Computed values

Compound & Case & Method & Average distance from each atom to its closest neighbor [angstrom] & Height difference Δz between the highest and lowest atoms [angstrom] & First-neighbor distance from a substitutional site to the film's host atoms [angstrom] \\
\hline
InAs (indium(III) arsenide) & (110)-oriented film, ~11 Å thick, outermost As replaced by P & DFT-PBEsol & 2.581 & 8.839 & 2.540 \\